The band of the C-H stretch of CH bonded to two C and Ru (4 modes per cell) at the reacting site before the step O-H* + O-Ru(EtCp)* → (O)2Ru* + EtCpH (earlier: Ru(EtCp)(dmpd) binds at O-H and loses dmpd as Hdmpd; dmpd = 2,4-dimethylpentadienyl) on amorphous SiO2 with 4.1 OH per nm² (1.5 nm² cell) was studied in rev-vdW-DF2 (remark: not checked against measurements; one small patch, and a learned potential made the glass), where its integrated IR absorption intensity per cell, polarised along the surface normal equals 5.3 km/mol.